formula & space group & system & theory & result \\
\hline
triclinic ordered Hf$_{0.875}$Ti$_{0.125}$O$_{2}$ & P-1, No. 2 & - & HSE06 & calculated band gap E$_{g}$ 4.7 eV \\
hexagonal LaMn$_{2}$Ni$_{3}$ & P6/mmm, No. 191 & (11-21) surface plane & r2SCAN & work function φ 3.5 eV \\
cubic Sc$_{4}$Bi$_{3}$ & I-43d, No. 220 & - & r2SCAN+rVV10, at 300 K with vibrations & mean atomic volume at T = 300 K (r²SCAN, lattice vibrations included) 25.29 Å3/atom \\
trigonal ordered HgTe$_{0.8}$S$_{0.2}$ & P3m1, No. 156 & carriers: electrons & HSE06 & minimum eigenvalue of the electron effective mass tensor at the HSE06 level 0.33 m0; effective mass m* of electrons along the axis of largest mass from the HSE06 hybrid functional 1.39 m0; assured electron density-of-states effective mass (HSE06) 0.54 m0; N$_{v}$*K* (electrons, HSE06) 1.3; assured electron Fermi-surface complexity factor N$_{v}$*K* at the HSE06 level 1.3; minimum vertical separation between the two lowest conduction bands near the CBM (HSE06) 0.19 eV \\
trirutile-type Li$_{2}$MoF$_{6}$ & P4$_{2}$/mnm, No. 136 & - & HSE06 & calculated min. direct gap 2.15 eV \\
hexagonal LuZn$_{3}$N$_{3}$ & P6$_{3}$/mmc, No. 194 & - & strained cells' levels (r2SCAN, without spin-orbit coupling) & DP constant for holes 2.9 eV \\
orthorhombic Cs$_{3}$Au$_{4}$ & Immm, No. 71 & - & time-dependent r2SCAN & main peak position of the TDDFT energy-loss function 23.3 eV \\
Sr2Zn3(PO4)2(TeO3)2 & P21/c & (001) surface & r2SCAN & E$_{surf}$ 0.8 J m⁻² \\
trigonal Tl$_{6}$Si$_{2}$O$_{7}$ & P-3, No. 147 & - & G₀W₀@r2SCAN & calculated smallest vertical QP gap minus fundamental QP gap (G₀W₀ without e–h interaction) 0.00 eV \\
Al4B6O15 & R3 & - & Boltzmann equation in r2SCAN & off-diagonal share of the lattice thermal conductivity at 300 K from r2SCAN Boltzmann transport 3.03 %; lattice thermal conductivity anisotropy ratio κ$_{max}$/κ$_{min}$ at 300 K (BTE, r2SCAN) 2.25; lattice thermal conductivity along the least conductive direction at 300 K (BTE, r2SCAN) 10.62 W m-1 K-1; average phonon linewidth-to-frequency ratio at 300 K from the Boltzmann transport equation with r2SCAN 0.81 %; average lattice thermal conductivity at 300 K (r2SCAN) 15.04 W m-1 K-1 \\
tetragonal MnFe$_{2}$Co$_{4}$Ge & I4/mmm, No. 139 & - & PBEsol & minimum eigenvalue of the electron-phonon resistivity tensor ρ$_{e}$-ph at 300 K 7.89 uOhm cm; mean spin polarization of the phonon-limited electrical conductivity 89 %; unsigned mean current spin polarisation with phonon scattering alone 89 %; max. current spin polarization P$_{max}$ over all directions (e–ph scattering only) 91 % \\
hexagonal Rb$_{2}$Te$_{2}$ & P-62m, No. 189 & (0001) surface plane & r2SCAN+D3 & E$_{surf}$ 0.3 J m⁻² \\